First-principles data

formula; functional; remark; result
Al(C2H5)2F adsorbed on Al-terminated Al3Ti(110); r2SCAN+rVV10//rev-vdW-DF2; "the same calculation in rev-vdW-DF2 missed its lab check on binding energies; some starts fell apart, so it may be short-lived"; "harmonic free energy of adsorption at 10 Pa (200 °C) -0.16 eV; harmonic free energy of adsorption at 10 Pa (300 °C) 0.12 eV; harmonic free energy of adsorption at 10 Pa (400 °C) 0.39 eV"
gas-phase dissociative electron attachment e⁻ + RuEt → Ru⁻ + C2H5; ωB97M-V//ωB97X-D3(BJ); "not checked against measurements; a species has a lower, rearranged form; an atom's spin-orbit lowering may be too small"; thermochemical threshold energy at 0 K 1.20 eV